{"compound": "TiSi2", "space_group": "Fddd", "system": "dissolved Ca, rich limits set by the pure elements or spontaneous vacancies, ignoring other compounds", "method": "PBEsol on r2SCAN geometries", "remark": "the same calculation in r2SCAN missed its lab check", "equilibrium activation energy of diffusion by Si vacancies, from its most stable site (Ti-rich) [eV]": 2.29, "equilibrium activation energy of diffusion by Si vacancies, from its most stable site (Si-rich) [eV]": 4.95}
{"compound": "IrO2", "space_group": "P42/mnm", "system": "interstitial Pd", "method": "DFT-r2SCAN", "remark": "not checked against measurements", "solution energy (against bulk Pd) [eV]": 5.26}
{"compound": "GeSe (amorphous)", "system": "one H2 molecule, guest at the saddle point, in the migration bottleneck of one glass model, centred 2.11 Å from the nearest atom before gas insertion, tightest contact H to Se 2.54 Å", "method": "r2SCAN+rVV10", "remark": "a learned potential made the glass", "harmonic wavenumber of the guest with the glass held still (highest mode) [cm-1]": 4310, "harmonic wavenumber of the guest with the glass held still (2nd highest mode) [cm-1]": 680, "harmonic wavenumber of the guest with the glass held still (3rd highest mode) [cm-1]": 480, "harmonic wavenumber of the guest with the glass held still (4th highest mode) [cm-1]": 430, "harmonic wavenumber of the guest with the glass held still (5th highest mode) [cm-1]": 290}
{"compound": "boron nitride (BN)", "space_group": "F-43m, No. 216", "system": "Si_B-Vac_N associate, charge -1, spin 1/2, about C1 symmetry, nucleus: N with 3 B at 1.54 to 1.56 Å and 1 Si at 1.89 Å, 4.03 Å from the atom with the most spin", "method": "r2SCAN on HSE06 geometries", "quadrupole coupling eQVzz/h of ¹⁴N [MHz]": -1.26, "net spin on the atom (in its Voronoi cell) [electrons]": 0.039}
{"compound": "wurtzite ZnO with cerium substituted on 4.17% of cation sites and a compensating cation-vacancy concentration of 4.17% of cation sites", "system": "no applied stress, one SQS realization with cell contents Zn₄₄Ce₂O₄₈", "method": "r2SCAN+rVV10", "remark": "not checked against measurements", "electromechanical coupling kt² [%]": 6.1}
{"compound": "amorphous In-Ga oxide (In:Ga = 1:5)", "system": "O atom (bonded to 1 In and 2 Ga at 1.84 to 2.04 Å), defect-free, quenched sample 3", "method": "HSE06 on r2SCAN geometries", "remark": "such values missed their lab check; a learned potential made the glass", "quadrupole coupling C_Q of ¹⁷O [MHz]": 5.43}
{"compound": "clean Ir(111)", "system": "surface Ir atom (bonded to 9 Ir, and to Cl of the adsorbate; level with the adsorbate-free surface's top heavy atom; one of 5 alike) beside the adsorbed product of the step MoCl5 → MoCl4* + Cl*, coverage 0.98 × 10¹⁴ cm⁻²", "method": "RPBE ΔSCF on r2SCAN+rVV10 geometries", "remark": "its lab check passed, but had no case like this; the product may have lower forms", "core-level Ir 4f7/2 binding energy (from the Fermi level, calibrated to one measured line) [eV]": 60.47, "core-level Ir 4f7/2 binding-energy shift (relative to the substrate's own line) [eV]": -0.34}
{"compound": "gas-phase dissociation Ru(CO)(tBu-dad)⁺ (rearranged) → Ru(CO)⁺ + tBu-dad", "system": "tBu-dad: 1,4-di-tert-butyl-1,4-diazabutadiene", "method": "ωB97M-V//ωB97X-D3(BJ)", "remark": "not checked against measurements; far from the other functionals", "dissociation energy at 0 K [eV]": 4.13}
{"compound": "gas-phase reaction of ZrF₄ with CH₃CH(CH₃)OH to form Zr(CH₃CH(CH₃)O)F₃ by proton transfer and HF elimination", "method": "transition-state theory with Eckart tunneling on PW6B95-D3(BJ)//ωB97X-D3(BJ)", "remark": "the same calculation in ωB97M-V missed its lab check on rates; overstated, as the saddle lies below the reactants", "log10 of the rate constant in cm³ molecule⁻¹ s⁻¹ (100 °C, high-pressure limit)": -14.4, "log10 of the rate constant in cm³ molecule⁻¹ s⁻¹ (200 °C, high-pressure limit)": -14.6, "log10 of the rate constant in cm³ molecule⁻¹ s⁻¹ (300 °C, high-pressure limit)": -14.7, "log10 of the rate constant in cm³ molecule⁻¹ s⁻¹ (400 °C, high-pressure limit)": -14.7}
{"compound": "abstraction reaction TaF₅ + GeH₃ → TaF₄ + GeH₃F in the gas phase", "method": "PBE0-D3(BJ)//ωB97X-D3(BJ)", "remark": "the same calculation in ωB97M-V missed its lab check on activation energies; the saddle lies below the separated products; strong spin-orbit coupling is left out", "activation enthalpy at 298 K (from separated reactants, doublet path) [kJ/mol]": 34.5}
{"compound": "a bilayer of WSiGeN4 (N-Si-N-W-N-Ge-N from the bottom) on WSi2N4 in AbBcBbA CaAbAaC stacking", "system": "sites lettered from the bottom, anions in capitals, strained to a common lattice", "method": "rev-vdW-DF2 with spin-orbit coupling", "remark": "not checked against measurements", "valence band maximum relative to the vacuum above (at 0.03 of the way from Γ to K) [eV]": -5.840, "share of the valence band maximum on layer 1 from the bottom [%]": 7, "share of the valence band maximum on layer 2 from the bottom [%]": 93, "conduction band minimum relative to the vacuum above (at K) [eV]": -4.138, "share of the conduction band minimum on layer 1 from the bottom [%]": 100, "share of the conduction band minimum on layer 2 from the bottom [%]": 0.00}
{"compound": "amorphous multicomponent oxide with In, Ga and Zn cations in a mole ratio of 4:1:1", "system": "H atom (neighbours Ga at 1.78 Å (which has 4 O), In at 1.84 Å (5 O); nearest O at 2.47 and 2.48 Å) at an O vacancy with one H 4.2 Å away (charge -1; as H on metal; the missing O was bonded to 1 In and 2 Ga; the metals nearest to the vacant site are Zn at 1.7 Å, In at 1.8 Å, In at 2.3 Å, In at 2.4 Å and Ga at 3.5 Å)", "method": "DFT-r2SCAN", "remark": "such values missed their lab check, which had only other elements; a learned potential made the glass; metals trap two of the electrons, and in HSE06 such forms are almost never as stable as charge +1", "quadrupole coupling C_Q of ²H [MHz]": 0.071, "field-gradient asymmetry η": 0.16}
{"compound": "hydroxylated α-Al2O3(1-102), with 4.1 terminal OH and 4.1 bridging OH per nm²", "system": "C atom (bonded to H and 2 C; one of 5 alike) of intact adsorbed aniline, coverage 0.82 per nm²", "method": "r2SCAN ΔSCF on r2SCAN+rVV10 geometries", "core-level C 1s binding energy (from the vacuum level of the adsorbate-free surface, calibrated to one measured line) [eV]": 289.69}
{"compound": "Al(N(CH3)2)(dmap) adsorbed on Al/Cu-terminated θ-CuAl2(101)", "system": "dmap: 1-dimethylamino-2-propoxide", "method": "rev-vdW-DF2", "C-O bond length within the adsorbate [Å]": 1.46, "longest Al-N bond length within the adsorbate [Å]": 2.07, "longest C-N bond length within the adsorbate [Å]": 1.49}
{"compound": "aluminum (Al)", "space_group": "Fm-3m, No. 225", "system": "Mo_Al defect", "method": "DFT-r2SCAN", "magnetic moment of Mo [μB]": 0, "relaxation volume [Å³]": -3.2, "shortest Mo-Al distance [Å]": 2.78}
{"compound": "uncharged 180° domain wall in a CuInP2S6-type monolayer of CuGaP2Se6", "system": "started between two rows of mobile ions, two walls per 2 cells", "method": "r2SCAN+rVV10", "remark": "not checked against measurements; the wall may be at a saddle, and functionals differ widely", "wall energy (negative if stripes are preferred) [meV/Å]": -7.05, "peak polar displacement between the walls as a share of the uniform layer's": 1.02}